Calculated properties

We ran r2SCAN meta-GGA on the (001) surface of CaRuO$_{4}$ (space group P-1) and found that its valence band maximum below the vacuum level is 5.9 eV.

When the (001) surface of K$_{2}$MnV$_{2}$O$_{7}$ (space group P-42$_{1}$m) is calculated with r2SCAN+U, the valence band maximum below the vacuum level is 3.5 eV.

We ran r2SCAN meta-GGA on the (010) surface of beta-Ga$_{2}$Se$_{3}$ (space group Cc) and found that its valence band maximum below the vacuum level is 5.7 eV.

We ran r2SCAN meta-GGA on the (110) surface of Zn$_{3}$Sb$_{2}$O$_{8}$ (space group C2/c) and found that its valence band maximum below the vacuum level is 7.4 eV.

We ran r2SCAN+rVV10 on the (120) surface of TlVO3 (space group Pbcm) and found that its valence band maximum below the vacuum level is 7.3 eV.

When the (010) surface of ordered Sr$_{0.25}$Ca$_{0.75}$SnO$_{3}$ (space group Pm) is calculated with r2SCAN meta-GGA, the valence band maximum below the vacuum level is 4.8 eV.

We ran r2SCAN+rVV10 on the (10-1) surface of Ba$_{2}$Ca$_{2}$Bi$_{3}$ (space group C2/m) and found that its valence band maximum below the vacuum level is 3.4 eV.

We ran r2SCAN meta-GGA on the (110) surface of zinc-blende InP and found that its valence band maximum below the vacuum level is 5.4 eV. In the lab, it shows an ionisation energy of 5.69 eV (zincblende, (110) face, 300 K, photoemission).

We ran r2SCAN meta-GGA on the (110) surface of Ni2Te3O8 (space group C2/c) and found that its valence band maximum below the vacuum level is 5.8 eV.

When the (100) surface of Tl$_{2}$Mn$_{3}$F$_{8}$ (space group C2/m) is calculated with r2SCAN+U, the valence band maximum below the vacuum level is 4.9 eV.

We ran r2SCAN+rVV10 on the (11-20) surface of ZnTe (space group P6$_{3}$mc) and found that its valence band maximum below the vacuum level is 5.4 eV. Experiment gives ZnTe (cubic) an ionisation energy of 5.76 eV (298 K, photoelectric threshold).

When the (111) surface of bixbyite In2O3 (space group Ia-3) is calculated with r2SCAN meta-GGA, the valence band maximum below the vacuum level is 6.4 eV. As measured, In2O3 (Ia-3) has an ionisation energy of 8.15 eV.